Calculations on AgY₂ [P4/mmm, #123] with revTPSS yield a density of states N(E) averaged over approximately EF ± 0.2 eV of 1.088 states/eV per atom.
Calculations on Sb2GaN2As [P3m1] (on the lattice of In2GaN2As) with DFT-PBEsol yield a density of states N(E) averaged over approximately EF ± 0.2 eV of 0.402 states/eV per atom.
Calculations on CdGeSe₂ [P4/mmm, #123] with hybrid DFT (HSE06) yield a density of states N(E) averaged over approximately EF ± 0.2 eV of 0.065 states/eV per atom, a G_VRH of 37.13 GPa, an aggregate Young's modulus Y (VRH) of 93.89 GPa, an elastic modulus C11 of 114.0 GPa, an elastic modulus C12 of 55.15 GPa and an elastic modulus C13 of 28.77 GPa.
Calculations on orthorhombic PtSi [Pnma] (+2.25% shear strain between [010] and [100]) with r2SCAN+SOC yield a density of states N(E) averaged over approximately EF ± 0.2 eV of 0.233 states/eV per atom, an E_strain of 1.237 meV per atom and a shearing stress of 1.155 GPa.
With HISS+SOC, we obtain for TaHfRu₆ [P4/mmm, #123] a density of states N(E) averaged over approximately EF ± 0.2 eV of 0.923 states/eV per atom.
With HISS, we obtain for Sr₂ZnGa₃Al₄ [P4̄m2, #115] (on the lattice of La2ZnGa3Al4) a density of states N(E) averaged over approximately EF ± 0.2 eV of 0.147 states/eV per atom.
With hybrid DFT (HSE06), we obtain for TiSe [P-6m2] (on the lattice of TiS) a density of states N(E) averaged over approximately EF ± 0.2 eV of 0.108 states/eV per atom.
Calculations on CaAu₂AlS₄ [I4̄2m, #121] with hybrid DFT (HSE06) yield a density of states N(E) averaged over approximately EF ± 0.2 eV of 0.234 states/eV per atom.
Calculations on ZrTi4C5 [I4/m] with DFT (LDA) yield a density of states N(E) averaged over approximately EF ± 0.2 eV of 0.154 states/eV per atom.
With SCAN, we obtain for LaRhIn5 [P4/mmm] a density of states N(E) averaged over approximately EF ± 0.2 eV of 0.312 states/eV per atom.
Calculations on Ta3W4Ru [Pmm2] with HSEsol yield a density of states N(E) averaged over approximately EF ± 0.2 eV of 0.571 states/eV per atom.
Calculations on Ga₃Al₂P₂Bi₃ [R3m, #160] with r2SCAN+D4 yield a density of states N(E) averaged over approximately EF ± 0.2 eV of 0.038 states/eV per atom.
With DFT-PBEsol, we obtain for Ta₂Nb₄C₃ [P3̄m1, #164] a density of states N(E) averaged over approximately EF ± 0.2 eV of 0.324 states/eV per atom, a G_VRH of 101.3 GPa, an aggregate Young's modulus Y (VRH) of 267.2 GPa, an elastic modulus C11 of 448.9 GPa, an elastic modulus C12 of 155.3 GPa and an elastic modulus C13 of 133.8 GPa.
With BEEF-vdW, we obtain for HfPtPdCu [I4̄m2, #119] a density of states N(E) averaged over approximately EF ± 0.2 eV of 0.391 states/eV per atom and an avg. Fermi velocity vF of 5.298 10⁵ m/s.
With vdW-DF, we obtain for PtCo3Si4 [R3] a density of states N(E) averaged over approximately EF ± 0.2 eV of 0.439 states/eV per atom.
Calculations on HfNb₂Mo [Immm, #71] with DFT (r2SCAN) yield a density of states N(E) averaged over approximately EF ± 0.2 eV of 1.053 states/eV per atom, an avg. Fermi velocity vF of 4.332 10⁵ m/s, a Drude plasma energy ħω_p averaged over directions of 6.017 eV and a direction-averaged resistivity scaling figure of merit (ρ0λ) of 7.173 10⁻¹⁶ Ω m².